First-principles data

compound, symmetry, system, theory, mean tensile surface stress (τ11 + τ22)/2 [N/m]
UIn3, Pm-3m, "(110) surface, ending in half a plane of In over UIn", r²SCAN, 0.1
SrBiS2F, P4/nmm, "(112) surface, ending in S (out of SrS) over Bi, half a plane of F, S, Sr (out of SrS) and SrS", r2SCAN+rVV10, 0.2
Al2Ti5N3, R-3m, "(01-12) surface, ending in Al over Ti, Ti, N and TiN", r²SCAN, 1.7
Sc₂YTe₄, "C2/m, no. 12", "(100)-oriented surface, outermost layer a half layer of Y, subsurface Te", r2SCAN+rVV10, -0.1
MoZrP, "P6̄2m, no. 189", "(101̄0)-oriented surface, outermost layer Zr, subsurface P", r²SCAN, 1.7
Co₁₂NdB₆, "R3̄m, no. 166", "(101̄1)-oriented surface, outermost layer a half layer of Nd, subsurface 2 Co", r²SCAN, 1.5
GaLaSrS₄, "P2₁/m, no. 11", "(011)-oriented surface, outermost layer S, subsurface Sr", r2SCAN+rVV10, 0.5
InZrPt₂, "Fm3̄m, no. 225", "(100)-oriented surface, outermost layer a half layer of Pt, subsurface ZrIn", r²SCAN, 2.1
Cu₂SiTe₃, "Imm2, no. 44", "(010)-oriented surface, outermost layer CuTe, subsurface SiTe", r2SCAN+rVV10, -0.1
Hf, P6/mmm, "(10-11) surface, ending in Hf over Hf and Hf", r²SCAN, 2.3
In₄Ba₉, "I4/m, no. 87", "(110)-oriented surface, outermost layer a half layer of Ba, subsurface Ba and In", r²SCAN, 0.3
PtGdP, "P6̄m2, no. 187", "(0001)-oriented surface, outermost layer a half layer of Gd, subsurface PtP", r²SCAN, -0.3